Computed values

Ga-Zn-O in the amorphous phase (Ga:Zn at. ratio 2:1), O atom (bonded to 2 Ga and 1 Zn; 3.88 Å from the defect) at an O vacancy (charge 0; the missing O was bonded to 2 Ga and 1 Zn; nearest metals Ga at 1.4 Å, Ga at 1.5 Å, Zn at 2.1 Å, Zn at 3.1 Å and Ga at 3.1 Å) by r²SCAN (remark: not checked against measurements; a learned potential made the glass; with the core hole its sign may differ) => O 1s BE shift (initial state only) vs. mean O BE of the defect-free film -0.41 eV, initial-state ΔBE(O 1s) vs. the same atom without the defect -0.05 eV
ruthenium (0001) bearing a complete H adlayer in the fcc positions, C atom (in C16H41HfN4, which has no bond to the surface; bonded to 2 H, N and C; C-N 1.46 Å, C-C 1.53 Å; one of 5 alike) of reacted Hf(NEt2)4 (turned into C16H41HfN4 (with H from the slab, with no bond to the surface)), adsorption density 0.63 nm⁻² by PBEsol ΔSCF on r²SCAN+rVV10 geometries (remark: its lab check passed, but had no case like this; other products may be lower; the hole is probably overscreened in this small cell; a charge-transfer final state, so the main line may lie higher) => C 1s core-level binding energy relative to EF (calibrated against one experimental peak) 286.57 eV